| crystal | system | functional | result |
|---|---|---|---|
| the transition state of the gas-phase abstraction Rh(Me-amd)(CO)2 + Cl → Rh(CH3NC(CH3)NCH2)(CO)2 + HCl | doublet path; Me-amd: N,N'-dimethylacetamidinate | ωB97X-D3(BJ) | bond-breaking C···H distance 1.21 Å; C-H Mayer bond order (breaking bond) 0.69; interatomic distance R(Cl-H) of the incipient bond 1.84 Å; BO_Mayer(Cl–H) of the forming bond 0.30 |
| transition state of the gas-phase abstraction Nb((CH3)3CN)(N(CH3)2)3 + CH3 → Nb((CH3)3CN)(CH3NCH2)(N(CH3)2)2 + CH4 | reaction path with 2S+1 = 2 | ωB97X-D3(BJ) | bond-breaking C···H distance 1.27 Å; C-H Mayer bond order (breaking bond) 0.61; interatomic distance R(C-H) of the incipient bond 1.47 Å; BO_Mayer(C–H) of the forming bond 0.42 |
| reactant complex of the gas-phase abstraction Nb((CH3)3CN)(N(CH3)2)3 + CH3 → Nb(CH3C(CH2)(CH3)N)(N(CH3)2)3 + CH4 | total electron spin 1/2 | ωB97X-D3(BJ) | r_C–H (bond cleaved in the reaction) 1.10 Å; MBO of the C–H bond that breaks in the reaction 0.96; C-H internuclear distance for the bond formed in going from reactants to products 3.22 Å; MBO(C–H) for the bond formed during the reaction 0.00 |
| gas-phase abstraction Ir(Me-amd)(CO)2 + CH3 → Ir(CH3NC(CH2)NCH3)(CO)2 + CH4 | Me-amd: N,N'-dimethylacetamidinate | ωB97X-D3(BJ) | R_C–H (reacting bond in reactant 1) 1.10 Å; C-H Mayer BO (reacting bond, reactant 1) 0.94; first reactant's Hirshfeld charge on iridium 0.06 e; q_Hirshfeld(C) at the reaction site in the first reactant -0.10 e |
| the reactant complex of the gas-phase abstraction Pt(CH3)2(cod) + Br → Pt(cyclo[CH2CH2CHCHCH2CHCHCH])(CH3)2 + HBr | doublet; cod: 1,5-cyclooctadiene | ωB97X-D3(BJ) | r_C–H (bond cleaved in the reaction) 1.10 Å; MBO of the C–H bond that breaks in the reaction 0.93; Br-H internuclear distance for the bond formed in going from reactants to products 2.84 Å; MBO(Br–H) for the bond formed during the reaction 0.00 |
| transition state of the gas-phase oxidative addition Rh(Me-amd)(CO)2 + CH4 → RhH(Me-amd)(CH3)(CO)2 | singlet path; Me-amd: N,N'-dimethylacetamidinate | ωB97X-D3(BJ) | bond-breaking C···H distance 1.54 Å; C-H Mayer bond order (breaking bond) 0.37; interatomic distance R(Rh-C) of the incipient bond 2.17 Å; BO_Mayer(Rh–C) of the forming bond 0.66; interatomic distance R(Rh-H) of the incipient bond 1.57 Å; BO_Mayer(Rh–H) of the forming bond 0.66 |